Calculated properties

| crystal | space group | case | method | remark | result |
|---|---|---|---|---|---|
| Sc2TeSe | P63/mmc | (11-20) surface, 9.7 Å film | DFT-PBEsol | - | surface energy σ 0.98 J/m² |
| Sc4AsPSb2 | P4/mmm | - | HISS | - | average volume per atom 22.5 A^3/atom |
| orthorhombic In₅PdY₂Dy | Amm2, no. 38 | - | DFT-HSE06 | - | net spin moment 0.57 Bohr magnetons per atom |
| LuPtAl | Pnma | (001) surface, 11.5 Å film | DFT-PBEsol | - | N(E) within ~0.2 eV of EF 0.635 states/eV per atom |
| PtGaSi | P4/nmm | - | DFT-r2SCAN | - | cell parameter a 4.078 Å; c lattice constant 5.995 Å |
| HfTiSe3Te | P3m1 | I substituting for Te, 1 in 4 | r2SCAN+D3(BJ) | - | N(E) within ~0.4 eV of EF 0.428 states/eV per atom |
| rhombohedral CuRbCs₄Sb₂ | R3̄m, no. 166 | (101̄0) surface plane, thickness t = 9.1 Å | HSE12 | - | calculated lowest direct bandgap 0.390 eV |
| tetragonal Ta₂NiO₆ | P4₂/mnm, no. 136 | silver atom occupying a nickel lattice site (Ag_Ni), on 1 of 4 sublattice sites | DFT-HSE06 | doubtful: the moment doesn't fit the electron count, so bands are partly filled on this k-mesh | calculated width of the largest electronic gap close to EF 2.801 eV; calculated energy gap between occupied and unoccupied states 0.000 eV; net spin magnetization integrated over the cell 6 μ_B; largest on-site spin moment 1.765 μ_B |
| Sn3ZnO4 | Amm2 | sheet, 2 layers | BEEF-vdW | - | conduction-band effective mass 0.52 mₑ |
| rhombohedral Sn₃CuAu₃ | R3̄, no. 148 | - | DFT-HSE06 | - | average volume per atom 22.1 A^3/atom |
| orthorhombic NiScNO | Pmmm, no. 47 | - | DFT (LDA) | - | N(E) within ~0.4 eV of EF 0.479 states/eV per atom; largest on-site spin moment 0.958 μ_B |
| rhombohedral CuAu₃Mg₄ | R3̄m, no. 166 | gallium atom occupying a gold lattice site (Ga_Au) (14-fold site), on 1 of 12 sublattice sites | DFT-PBEsol | - | N(E) within ~0.4 eV of EF 0.299 states/eV per atom |
| trigonal Zn₂Rh₃Zr | P3̄m1, no. 164 | (101̄0) surface plane, thickness t = 7.5 Å | DFT-HSE06 | - | calculated VBM–CBM gap 0.00 eV |
| chalcopyrite MgSiP2 | I-42d | - | PET-OMat-S+D3(BJ) (machine-learned potential) | - | G_VRH 32.50 GPa; VRH-averaged elastic modulus E 85.41 GPa; C11 127.8 GPa; C12 57.95 GPa; C13 66.57 GPa; C33 76.27 GPa |
| tetragonal CuYSi | P4/nmm, no. 129 | lead atom occupying a silicon lattice site (Pb_Si), on 1 of 8 sublattice sites | MS1 | - | N(E) within ~0.4 eV of EF 0.340 states/eV per atom |
| HfTiV10 | C2/m | - | DFT-PBEsol | - | average volume per atom 13.9 A^3/atom |